{"formula": "monoclinic Al₇ScN₈", "sg": "Cm", "case": "Moᵢ defect, alloy with an ordered atomic arrangement", "xc": "r2SCAN", "remark": "this charge state isn't settled", "distance from the Mo atom to its nearest neighbour, N (charge +4) [Å]": 1.81}
{"formula": "h-BN", "sg": "P63/mmc", "case": "Mo on B's site", "xc": "r2SCAN+rVV10", "distance from the Mo atom to its nearest neighbour, N (charge +2) [Å]": 1.85, "displacement of the Mo atom from the lattice site (charge +2) [Å]": 1.10, "distance from the Mo atom to its nearest neighbour, N (charge +1) [Å]": 1.90, "displacement of the Mo atom from the lattice site (charge +1) [Å]": 1.21, "distance from the Mo atom to its nearest neighbour, N (charge -1) [Å]": 1.96, "displacement of the Mo atom from the lattice site (charge -1) [Å]": 1.45}
{"formula": "GaAl7N8", "sg": "Cm", "case": "Mo on Al's site, an ordered alloy, on the 4b site with 4 N neighbours at a mean 1.89 Å", "xc": "DD-RSH-CAM", "distance from the Mo atom to its nearest neighbour, N (charge 0) [Å]": 2.04, "displacement of the Mo atom from the lattice site (charge 0) [Å]": 0.11, "distance from the Mo atom to its nearest neighbour, N (charge -1) [Å]": 2.10, "displacement of the Mo atom from the lattice site (charge -1) [Å]": 0.13, "distance from the Mo atom to its nearest neighbour, N (charge -2) [Å]": 2.17, "displacement of the Mo atom from the lattice site (charge -2) [Å]": 0.19}
{"formula": "monoclinic Al₇InN₈", "sg": "Cm", "case": "Mo(Al) defect, atomically ordered alloy, substitution at the 4b Wyckoff site, 4 neighbouring N atoms, average site–N distance 1.90 Å", "xc": "DD-RSH-CAM", "distance from the Mo atom to its nearest neighbour, N (charge +3) [Å]": 1.83, "displacement of the Mo atom from the lattice site (charge +3) [Å]": 0.04, "distance from the Mo atom to its nearest neighbour, N (charge +2) [Å]": 1.88, "displacement of the Mo atom from the lattice site (charge +2) [Å]": 0.07, "distance from the Mo atom to its nearest neighbour, N (charge +1) [Å]": 1.98, "displacement of the Mo atom from the lattice site (charge +1) [Å]": 0.13}
{"formula": "gallium nitride (GaN)", "case": "Moᵢ defect", "xc": "HSE06", "distance from the Mo atom to its nearest neighbour, N (charge +4) [Å]": 1.74, "distance from the Mo atom to its nearest neighbour, N (charge +3) [Å]": 2.03, "distance from the Mo atom to its nearest neighbour, N (charge +2) [Å]": 2.06, "distance from the Mo atom to its nearest neighbour, N (charge +1) [Å]": 2.23}
{"formula": "aluminum nitride (AlN)", "case": "Moᵢ defect", "xc": "HSE06", "distance from the Mo atom to its nearest neighbour, N (charge +3) [Å]": 2.04, "distance from the Mo atom to its nearest neighbour, N (charge +2) [Å]": 2.06, "distance from the Mo atom to its nearest neighbour, N (charge +1) [Å]": 2.18, "distance from the Mo atom to its nearest neighbour, N (charge 0) [Å]": 2.20}